DFT results

With r2SCAN, we obtain for grain-boundary diffusion of Cu along the Σ11 (332)[1-10] symmetric tilt boundary of fcc Al (remark: this method missed its lab check) a segregation energy from its most stable site in bulk Al (negative if bound) of -0.46 eV.